interfacial O at coincident Mo(110)/Ru(0001), interfacial solute density of one atom per 1.05 nm², 15:16 surface cells in coincidence at 24.7°, ruthenium layer strained by 3% and 0.9% | DFT (PBEsol) (remark: the same calculation in r2SCAN missed its lab check; an idealized interface, with no sites tried inside the Ru) | Rice-Wang embrittlement energy per solute atom, signed negative for embrittlers and positive for cohesion enhancers, solute ending up on the Ru fracture surface: -1.96 eV
Cu at the bcc Mo Σ11 (332)[1-10] symmetric tilt boundary, 1 solute atom per 0.93 nm² | RPBE (remark: only its sign in r2SCAN was checked against measurements) | solute-induced change in the work of separation per solute atom in the Rice-Wang model, lowest-energy site on either fracture surface (negative = embrittling): -0.48 eV
Ag at the Ta-terminated Cu(111)/B1-TaN(111) coincidence interface, one solute per 0.72 nm² of interface, lattice-matched at 13:9 surface cells with a 13.9° twist, mismatch strain of -2.3% and -2.3% taken up by TaN | DFT (r2SCAN) (remark: this method missed its lab check; an idealized interface, with no sites tried inside the TaN; the partner has distorted; the conductor would break within itself first) | ΔW_sep per solute atom (Rice-Wang), solute on the TaN fracture surface, negative for embrittlement: -0.84 eV | change in work of separation per unit area, solute on the TaN fracture surface: -0.19 J/m²
S segregated to the coincidence interface between Cu(001) and TiN(001), one solute per 0.83 nm² of interface, lattice-matched at 13:9 surface cells with a 33.7° twist, mismatch strain of 1.5% and 1.5% taken up by TiN | RPBE (remark: the same calculation in r2SCAN missed its lab check; an idealized interface, with no sites tried inside the TiN) | ΔW_sep per solute atom (Rice-Wang), solute on the TiN fracture surface, negative for embrittlement: -0.20 eV
F at the Σ3 (111)[1-10] symmetric tilt grain boundary in fcc Cu, one solute atom per 0.66 nm² | DFT (r2SCAN) (remark: only its sign was checked against measurements) | Rice-Wang strengthening energy per solute atom (positive = strengthening, negative = embrittling), solute left at its as-cleaved site: -1.73 eV | areal change in separation energy caused by the solute, with no solute rearrangement to other sites on the fracture surface: -0.42 J/m²
indium at the coincidence interface of copper (111) with silicon-terminated 3C-SiC(111), one solute per 0.72 nm² of interface, lattice-matched at 13:9 surface cells with a 13.9° twist, mismatch strain of -1.4% and -1.4% taken up by SiC | DFT (r2SCAN) (remark: this method missed its lab check; an idealized interface, with no sites tried inside the SiC; the conductor would break within itself first) | Rice-Wang embrittlement energy per solute atom, signed negative for embrittlers and positive for cohesion enhancers, solute ending up on the Cu fracture surface: -1.17 eV | change in the Griffith work of interfacial separation due to the solute (solute on the Cu fracture surface): -0.26 J/m²
Cl substituting for Al at the metastable form of the coincidence interface of NiAl(110) with N-terminated wurtzite AlN(000-1), one solute per 0.93 nm² of interface, lattice-matched at 8:11 surface cells with a 12.4° twist, mismatch strain of 3.7% and -2.7% taken up by AlN | DFT (PBEsol) (remark: the same calculation in r2SCAN missed its lab check; an idealized interface, with no sites tried inside the AlN; the clean interface may be only metastable; the conductor would break within itself first; the fracture surfaces are metastable) | ΔW_sep per solute atom (Rice-Wang), solute on the NiAl fracture surface, negative for embrittlement: -2.70 eV
H at the Ru(0001)/Ta-terminated WC-type TaN(0001) coincidence interface, one solute per 1.01 nm² of interface, lattice-matched at 16:13 surface cells with a 13.9° twist, mismatch strain of 2.2% and 2.2% taken up by TaN | DFT (PBEsol) (remark: the same calculation in r2SCAN missed its lab check; an idealized interface, with no sites tried inside the TaN; the conductor would break within itself first) | ΔW_sep per solute atom (Rice-Wang), solute on the TaN fracture surface, negative for embrittlement: -1.21 eV
Ti substituting for Co at the coincidence interface of Si-terminated CoSi2(111) with β-Si3N4(0001), one solute per 0.49 nm² of interface, lattice-matched at 4:1 surface cells with a 0° twist, mismatch strain of -1.2% and -1.2% taken up by Si3N4 | RPBE (remark: the same calculation in r2SCAN missed its lab check; an idealized interface, with no sites tried inside the Si3N4; the fracture surfaces are metastable) | ΔW_sep per solute atom (Rice-Wang), solute on the CoSi2 fracture surface, negative for embrittlement: 0.02 eV
Cu replacing Ru at the coincidence heterointerface of RuAl(110) and the Ti-terminated (111) face of TiN, one solute per 1.64 nm² of interface, lattice-matched at 13:21 surface cells with a 11.3° twist, mismatch strain of 1.7% and -1.2% taken up by TiN | DFT (PBEsol) (remark: the same calculation in r2SCAN missed its lab check; an idealized interface, with no sites tried inside the TiN; the conductor would break within itself first) | ΔW_sep per solute atom (Rice-Wang), solute on the RuAl fracture surface, negative for embrittlement: -0.62 eV
Si at the (21-31) twin boundary in hcp Ru, 1 solute atom per 0.93 nm² | RPBE (remark: only its sign in r2SCAN was checked against measurements) | Rice-Wang strengthening energy per solute atom (positive = strengthening, negative = embrittling), solute left at its as-cleaved site: -0.09 eV
Cu impurity at the Σ7 (321)[-111] symmetric tilt grain boundary of face-centered cubic Ir, 1 solute atom per 0.83 nm² | DFT (PBEsol) (remark: only its sign in r2SCAN was checked against measurements) | solute-induced change in the work of separation per solute atom in the Rice-Wang model, lowest-energy site on either fracture surface (negative = embrittling): -1.19 eV
O at the coincidence interface of Ru(0001) with Si-terminated 3C-SiC(111), one solute atom per 0.76 nm², matched at 4:3 surface cells, rotated by 30°, SiC strained by 1.4% and 1.4% | DFT (r2SCAN) (remark: this method missed its lab check; an idealized interface, with no sites tried inside the SiC) | Rice-Wang embrittlement energy per solute atom, signed negative for embrittlers and positive for cohesion enhancers, solute ending up on the Ru fracture surface: -1.52 eV | change in the Griffith work of interfacial separation due to the solute (solute on the Ru fracture surface): -0.32 J/m²
B at the Σ7 (321)[-111] symmetric tilt grain boundary in bcc W, one solute atom per 0.94 nm² | DFT (PBEsol) (remark: only its sign in r2SCAN was checked against measurements) | Rice-Wang strengthening energy per solute atom (positive = strengthening, negative = embrittling), solute left at its as-cleaved site: 0.88 eV
P substituting for Al at the coincidence interface of NiAl(110) with Ru(0001), one solute atom per 0.93 nm², matched at 8:15 surface cells, rotated by 30°, Ru strained by -0.2% and -2.2% | DFT (PBEsol) (remark: the same calculation in r2SCAN missed its lab check; an idealized interface, with no sites tried inside the Ru; the conductor would break within itself first) | Rice-Wang embrittlement energy per solute atom, signed negative for embrittlers and positive for cohesion enhancers, solute ending up on the Ru fracture surface: 0.24 eV
Al-for-Ti substitution at the (131) twin interface in TiSi2 with the C54 structure, areal solute density 1/0.73 nm⁻², indices referred to a cell with a < b < c | RPBE (remark: not checked against measurements) | solute-induced change in the work of separation per solute atom in the Rice-Wang model, lowest-energy site on either fracture surface (negative = embrittling): -1.44 eV